Calculated properties

K2Sr2TeO6 (space group C2/m) by DFT (r2SCAN) -> mean electron effective mass 0.53 m_e
cubic MgNSc3 (space group Pm-3m) by DFT (r2SCAN) -> colour CIELAB (L*) 72, colour CIELAB (a*) 2, colour CIELAB (b*) 6, colour CIELAB (C*) 6